Calculated properties

Compound  Space group  Functional  Remark  Result  experiment
Y4Te2SeS4  C2/m, #12  r2SCAN+rVV10  -  shear modulus 31 GPa; E-modulus 79 GPa  -
Mg2Cd2TeSe3  C2  r2SCAN+rVV10  -  calculated smallest direct gap 1.95 eV  -
lanthanum oxytelluride(001) surface  I4/mmm, #139  r²SCAN  may be polar  surface energy σ 1.62 J/m2  -
TlZr4C2  Cmcm, #63  r²SCAN  -  bulk modulus 154 GPa  -
SnAlAgSe4(100) surface  I-4, #82  r2SCAN+rVV10  -  surface energy σ 0.68 J/m2  -
AlPbIO6  P312, #149  r2SCAN+rVV10  -  total magnetic moment per atom 0.00 μB/atom  -
SnSc4S2  Cmcm, #63  r2SCAN, with independent particles  -  thin-film extinction coefficient (k) at λ = 365 nm 2.00; real part of the film's complex refractive index at 365 nm 2.12  -
aluminum antimonide  -  DD-RSH-CAM with spin-orbit coupling  -  calculated VBM–CBM gap 1.60 eV  band gap = 1.6 eV (sphalerite, 298 K)
Ti2PbO6  P-31m, #162  HSE06 with independent particles  -  ε_∞ (HSE06-IPA) 5.35; HSE06 absorption coefficient at 193 nm 97.39 per μm  -
Zr2HfN4  Pnma, #62  r2SCAN+rVV10  -  shear modulus 104 GPa; E-modulus 270 GPa  -
CrFeTeO6  P4_2nm, #102  HSE06  without scattering by spins  κ_L along a at room temperature (HSE06, BTE) 23.48 W m-1 K-1; κ_lat along the b axis at room temperature from the phonon Boltzmann equation in HSE06 23.48 W m-1 K-1; lattice thermal conductivity along the c axis at room temperature (BTE, HSE06) 26.53 W m-1 K-1; average isotopically pure lattice thermal conductivity at room temperature (BTE, HSE06) 24.94 W m-1 K-1; HSE06 BTE lattice thermal conductivity κ_L in the best-conducting direction at room temperature 26.53 W m-1 K-1  -
MoHfO4  C2/m, #12  PBEsol  -  heat of formation -2.66 eV atom⁻¹  -